DFT results

| Crystal | Method | Remark | Result |
|---|---|---|---|
| indium phosphide (110) with a platinum silicide (011) overlayer | r²SCAN+rVV10 | this method failed a lab check: work of separation | work of separation 1.52 J/m² |
| cadmium fluoride (111)/tin(100) interface | r²SCAN+rVV10 | this method failed a lab check: a work of adhesion's change between two substrates | work of separation 0.44 J/m²; work of adhesion (at most twice the metal's surface energy) 0.44 J/m²; contact angle 105 degrees |
| cubic lanthanum aluminate (110) with a silver aluminum sulfide (101) overlayer | r²SCAN+rVV10 | - | work of separation 1.41 J/m²; shortest distance across 1.75 Å; interface dipole 1.42 eV |
| YCo5(11-21) with a niobium diboride (10-11) overlayer | r²SCAN+rVV10 | - | work of separation 3.76 J/m²; shortest distance across 1.98 Å; contact potential 0.32 eV |
| chromium(100) with a neodymium antimonide (100) overlayer | r²SCAN+rVV10 | - | work of separation 1.71 J/m²; shortest distance across 2.66 Å; contact potential 0.18 eV |
| indium phosphide (110) with a silver subfluoride (01-11) overlayer | r²SCAN+rVV10 | this method failed a lab check: work of separation | work of separation 1.07 J/m² |
| zinc orthostannate (001) [spinel (100)] with a strontium selenide (100) overlayer | r²SCAN+rVV10 | - | work of separation 1.17 J/m²; shortest distance across 2.39 Å; interface dipole -0.03 eV |
| sodium azide (01-12) with a tungsten trioxide (001) overlayer | r²SCAN+rVV10 | - | work of separation 0.52 J/m²; shortest distance across 2.23 Å; interface dipole 1.65 eV |
| ilmenite-type calcium stannate (0001) with a BaMoO3(111) overlayer | r²SCAN+rVV10 | this method failed a lab check: work of separation | work of separation 2.63 J/m² |
| cubic germanium telluride (110) with a copper gallium diselenide (101) overlayer | r²SCAN+rVV10 | - | work of separation 0.57 J/m²; shortest distance across 2.40 Å; interface dipole -0.02 eV |
| magnesium aluminate (111) with a nickel(II) sulfide (10-11) overlayer | r²SCAN+rVV10 | this method failed a lab check: work of separation | work of separation 1.65 J/m² |
| Si3Ge(112) [diamond structure (110)] with a ceria(110) overlayer | r²SCAN+rVV10 | - | work of separation 2.35 J/m²; shortest distance across 1.66 Å; interface dipole -1.54 eV |
| lithium triborate (100) with a gallium phosphide (110) overlayer | r²SCAN+rVV10 | - | work of separation 0.90 J/m²; shortest distance across 1.89 Å; interface dipole 1.01 eV |
| RbTmO2(0001) with a magnesium fluoride (110) overlayer | r²SCAN+rVV10 | - | work of separation 0.17 J/m²; shortest distance across 3.44 Å; interface dipole 1.13 eV |
| AlGa3N4(010) [wurtzite (11-20)] with a TmTl(100) overlayer | r²SCAN+rVV10 | this method failed a lab check: work of separation | work of separation 3.55 J/m² |
| aluminum niobate (110) with a silver(111) overlayer | r²SCAN+rVV10 | this method failed a lab check: work of separation | work of separation 0.74 J/m² |
| O-terminated PdCoO2(0001)/palladium(001) interface | r²SCAN+rVV10 | - | work of separation 2.48 J/m²; work of adhesion (at most twice the metal's surface energy) 2.48 J/m²; contact angle 80 degrees; spacing 1.99 Å |
| R-3c Ti2O3(11-20) on I4/mcm Hf2Si(101) | r²SCAN+rVV10 | - | work of separation 2.39 J/m²; shortest distance across 1.99 Å; contact potential 0.23 eV |
| Y(0001) on PtSi(011) (MnP structure) | r²SCAN+rVV10 | this method failed its lab check | work of separation 3.54 J/m²; work of adhesion (at most twice the metal's surface energy) 2.42 J/m²; contact angle 0 degrees |
| R-3m Sb(0001) on P63/mmc Zr(0001) | r²SCAN+rVV10 | - | work of separation 1.74 J/m²; shortest distance across 2.84 Å; contact potential -0.23 eV |
| SrHg(111) with a platinum diselenide (0001) overlayer | r²SCAN+rVV10 | - | work of separation 1.00 J/m²; shortest distance across 2.89 Å; contact potential 2.41 eV |
| silver cobalt oxide (0001) with an osmium(0001) overlayer | r²SCAN+rVV10 | this method failed a lab check: work of separation | work of separation 2.85 J/m² |
| Ti-terminated titanium silicon carbide (0001)/copper(111) interface | r²SCAN+rVV10 | - | work of separation 4.19 J/m²; work of adhesion (at most twice the metal's surface energy) 3.71 J/m²; contact angle 0 degrees; spacing 2.30 Å |
| barium oxide (100) with a palladium disulfide (001) overlayer | r²SCAN+rVV10 | - | work of separation 0.49 J/m²; shortest distance across 3.31 Å; interface dipole 1.32 eV |
| BL VNi2Te2 | r²SCAN+rVV10 | this method failed a lab check: work of separation | work of separation 0.394 J/m² |
| AlGaAs2(112) [zincblende (110)] with an AlInAs2(112) [zincblende (110)] overlayer, fit 2 | r²SCAN+rVV10 | - | work of separation 1.75 J/m²; shortest distance across 2.44 Å; interface dipole -0.12 eV |
| Ag3Sn(100) with a HfW2(111) overlayer | r²SCAN+rVV10 | - | work of separation 3.68 J/m²; shortest distance across 2.88 Å; contact potential 0.66 eV |
| Fm-3m TiN(100) on P63/mmc BN(0001) | r²SCAN+rVV10 | this method failed a lab check: work of separation | work of separation 0.47 J/m² |
| cadmium diarsenide (100) with a copper(111) overlayer | r²SCAN+rVV10 | this method failed a lab check: work of separation | work of separation 1.47 J/m² |
| 6H silicon carbide (10-10) with a ruthenium(10-11) overlayer | r²SCAN+rVV10 | this method failed a lab check: work of separation | work of separation 4.12 J/m² |
| hafnium disulfide (0001) with a β-MoTe2(001) overlayer | r²SCAN+rVV10 | this method failed a lab check: work of separation | work of separation 0.32 J/m² |
| yttrium oxide (110) with a thallium chloride (110) overlayer | r²SCAN+rVV10 | - | work of separation 1.11 J/m²; shortest distance across 2.56 Å; interface dipole 1.42 eV |